Simulation summary

According to transition-state theory on rev-vdW-DF2//r2SCAN+rVV10, the reaction O-H* + Si2Cl6 → O-SiCl3* + SiHCl3 on amorphous SiO2 with 4.1 OH per nm² (1.45 nm² cell, gas at 10 Pa) (remark: this method missed its lab check on sticking probabilities; a lower path may exist; one patch of a glass that a learned potential made; the slab has a lower form; with estimated vibrations) has a log10(k/s⁻¹) from the adsorbed state at 250 °C of -4.0. According to ωB97M-V//ωB97X-D3(BJ), gas-phase ligand exchange between Rh(CH2CHCH2)3 and AlH(CH3)2 to form RhH(CH2CHCH2)2 and Al(CH2CHCH2)(CH3)2 (remark: not checked against measurements) has a relative enthalpy ΔH of the singlet TS in step 2 of 2 at 298 K (separated reactants as zero) of -41.0 kJ/mol. At the RPBE//rev-vdW-DF2 level, the surface reaction CCCH2CHO_ads → CH2CHO_ads + C2_ads over W(110) shows a transition-state energy relative to the adsorbed reactant of 0.60 eV. According to RPBE, an individual N atom on the (110) surface of Cu (remark: the same calculation in r2SCAN+rVV10 missed its lab check on barriers) has an adatom migration barrier for hopping in the most favourable direction of 0.314 eV and a hopping diffusion barrier along the second easiest direction of 0.680 eV. According to r²SCAN, an O atom (bonded to 2 In and 2 Zn; 3.52 Å from the defect) at interstitial H (charge -1; as a hydroxyl; nearest metals Ga at 2.4 Å, In at 2.6 Å, In at 2.7 Å, Zn at 3.3 Å and In at 3.6 Å) in amorphous indium gallium zinc oxide with an atomic ratio of In:Ga:Zn = 3:1:2 (remark: such values missed their lab check; a learned potential made the glass; it may ionize in a larger cell; metals trap two of the electrons, and in HSE06 such forms are almost never as stable as charge +1) has a ¹⁷O quadrupolar coupling constant C_Q of 3.94 MHz and a quadrupole asymmetry parameter η of 0.17. According to r2SCAN on HSE06 geometries, an O-on-N substitution (O_N) in β-Si3N4 [P63/m] (charge -2, spin 1/2, on the N site with 3 Si at a mean 1.74 Å, about C1 symmetry, nucleus: Si with 1 O at 1.68 Å and 3 N at 1.79 to 1.83 Å, 2.92 Å from the atom with the most spin) (remark: this charge is never the stable one) has a spin-up minus spin-down electron count in the atom's Voronoi cell of 0.173 electrons. According to LDA, Ca-doped polar orthorhombic HfO2 (Pca2₁) with Ca on 3.12% of cation sites and charge-compensating vacancies on 1.56% of O sites (film orientation (111), biaxial strain -2%, one Hf31CaO63 SQS, switching path: uniform, via Pbcm, oxygen through the cation planes) (remark: not checked against measurements) has an activation barrier for ferroelectric switching of 146.0 meV per formula unit, an energy of the polarization-reversed state with respect to the starting state, for a fixed dopant arrangement of 0.3 meV per formula unit and a P_s = ΔP/2 along the c axis of 64.8 μC cm⁻². According to B2GP-PLYP-D3(BJ)//ωB97X-D3(BJ), the gas-phase dissociative electron attachment e⁻ + Si(NMe2)2(OEt) → Si(NMe2)2 + OEt⁻ (remark: not checked against measurements) has a thermochemical threshold E_th(0 K) of 1.33 eV.